First-principles data

When Mg4Te2SeS (I-42m) is calculated with r²SCAN+rVV10, the shear modulus G is 16 GPa and the elastic modulus is 42 GPa.

We ran r²SCAN on Co8Al7 (I4/mmm) and found that its shear modulus G is 109 GPa and its elastic modulus is 272 GPa.